Simulation summary

Task: estimate the PBEsol ΔSCF on r²SCAN+rVV10 geometries result for a C atom (bonded to H and 2 C; one of 5 alike) of intact adsorbed aniline on amorphous InGaZnO4 with 6.9 OH groups/nm² (coverage 0.86 per nm²) (remark: not checked against measurements; one small patch, and a learned potential made the glass; the surface is metastable, as it has a lower form).
Answer: core-level C 1s binding-energy shift (relative to C bonded to H and 2 C in gaseous aniline, 1.39 and 1.39 Å from its heavy neighbours) 0.02 eV